According to r2SCAN+rVV10, rhombohedral BaCeP<sub>2</sub> (space group R-3m) has a field gradient Vzz (P) of 0.72 ×10²¹ V/m² and a field gradient's asymmetry (P) of 0.00.
According to DFT-r2SCAN, ZnIn4Ga5 (space group C2) has a resistivity times mean free path along worst axis of 12.5 ×10⁻¹⁶ Ω m².
At the DFT-r2SCAN level, orthorhombic TaV<sub>2</sub>B<sub>4</sub> (space group Immm) shows a nearest neighbours (B–B) of 1.79 Å, a nearest neighbours (V–B) of 2.23 Å and a nearest neighbours (Ta–B) of 2.37 Å.
According to DFT-r2SCAN, hexagonal Zr<sub>5</sub>Rh<sub>3</sub> (space group P6<sub>3</sub>/mcm) has a mean Bader charge (Zr) of 1.26 e and a mean Bader charge (Rh) of -2.10 e.
According to DFT-r2SCAN, orthorhombic LaPd<sub>4</sub>Al (space group Cmmm) has a plasma frequency of 3.81 eV, a rms Fermi velocity of 5.88 ×10⁵ m/s, a resistivity times mean free path of 21.1 ×10⁻¹⁶ Ω m², a lowest plasma frequency of 3.20 eV, a highest plasma frequency of 4.40 eV and a resistivity times mean free path along best axis of 15.6 ×10⁻¹⁶ Ω m².
According to DFT-HSE06, triclinic C<sub>5</sub>H<sub>10</sub>BrN<sub>3</sub>O (space group P-1) has a calculated least direct gap of 3.48 eV and a calculated band gap with spin-orbit coupling of 3.48 eV.
According to DFT-r2SCAN, tetragonal Ni<sub>12</sub>Al<sub>3</sub>Si (space group P4/mmm) has a magnetisation of 0.20 T and a spin polarisation at Fermi level of -65 %.
According to r2SCAN+rVV10, triclinic C<sub>10</sub>H<sub>9</sub>NO<sub>4</sub> (space group P-1) has a distance to the next valence band of 0.27 eV.
At the DFT-r2SCAN level, CrPd4CuGa2 (space group P4/mmm) shows a nearest neighbours (Pd–Cu) of 2.63 Å, a nearest neighbours (Pd–Ga) of 2.63 Å and a nearest neighbours (Cr–Pd) of 2.70 Å.
According to r2SCAN+rVV10, tetragonal TaSiSe (space group P4/nmm) has an elastic constant (C11) of 242 GPa, an elastic constant (C12) of 63.6 GPa, an elastic constant (C13) of 25.6 GPa, an elastic constant (C33) of 56.2 GPa, an elastic constant (C44) of 13.5 GPa and an elastic constant (C66) of 116 GPa.
At the DFT-r2SCAN level, tetragonal GeOSe (space group P-4) shows a mean electron mass of 0.40 electron masses.
According to DFT-r2SCAN, orthorhombic CaAg<sub>5</sub>Ga<sub>2</sub> (space group Immm) has a width of hyperbolic range of 0.00 eV and a mean interband ε2 from 800 to 2500 nm of 41.
According to r2SCAN+U, monoclinic Ba<sub>2</sub>CoPdO<sub>6</sub> (space group C2/m) has a nearest neighbours (Co–O) of 1.85 Å, a nearest neighbours (Pd–O) of 1.98 Å and a nearest neighbours (Ba–O) of 2.82 Å.
At the DFT-r2SCAN level, rhombohedral Sc<sub>4</sub>GaAl<sub>3</sub> (space group R-3m) shows a states at the Fermi level of 0.35 per eV per atom.
At the DFT-r2SCAN level, Zr3RhS (space group Cmcm) shows a resistivity times mean free path along worst axis of 42.4 ×10⁻¹⁶ Ω m².
According to r2SCAN with spin–orbit coupling, orthorhombic KBeAs (space group Pnma) has a valence spin splitting of 0.00 meV, a valence spin splitting coefficient α of 0.00 eV Å, a conduction spin splitting of 0.00 meV and a conduction spin splitting coefficient α of 0.00 eV Å.
At the DFT-r2SCAN level, orthorhombic Li<sub>4</sub>Pr<sub>3</sub>Ge<sub>4</sub> (space group Immm) shows an interband ε2 (0.5 eV) of 24, an interband ε2 (0.75 eV) of 18, an interband ε2 (1 eV) of 15, an interband ε2 (1.25 eV) of 14, an interband ε2 (1.5 eV) of 15 and an interband ε2 (2 eV) of 16.
According to DFT-r2SCAN, rhombohedral Y<sub>3</sub>Mg<sub>2</sub> (space group R-3c) has a magnetisation of 0.095 T and a spin polarisation at Fermi level of -4 %.
According to r2SCAN+rVV10, orthorhombic Y<sub>4</sub>BiSe<sub>2</sub> (space group Cmcm) has an absorption of a small sphere in water (400 to 700 nm) of 22 μm²/μm³ and an absorption of a small sphere in water (700 to 1350 nm) of 8.7 μm²/μm³.
According to DFT-r2SCAN, orthorhombic YZr<sub>2</sub>Fe (space group Immm) has a states at the Fermi level per eV per atom of its element (Y 4d) of 0.46, a states at the Fermi level per eV per atom of its element (Zr 4d) of 0.71 and a states at the Fermi level per eV per atom of its element (Fe 3d) of 0.70.
At the DFT-r2SCAN level, tetragonal Ca<sub>2</sub>IrCdN (space group P4/mmm) shows a width of hyperbolic range of 0.00 eV and a mean interband ε2 from 800 to 2500 nm of 32.
At the r2SCAN shifted to the HSE06 gap level, Sr3In2O6 (space group I4/mmm) shows a calculated onset above band gap of 0.94 eV, an onset of direct absorption at 10 per μm of 3.55 eV, a direct absorption at 589 nm of 0.00 per μm and an efficiency of an ideal solar cell 0.5 μm thick by direct absorption of 1.9 %.
According to r2SCAN+rVV10 shifted to the HSE06 gap, C6H3ClN2O4 (space group P212121) has a refractive index at 589 nm (along a) of 1.99, a refractive index at 589 nm (along b) of 1.86 and a refractive index at 589 nm (along c) of 1.90.
According to DFT-r2SCAN, orthorhombic BiNiSe (space group Pmn2<sub>1</sub>) has a volume of 21 Å³ per atom.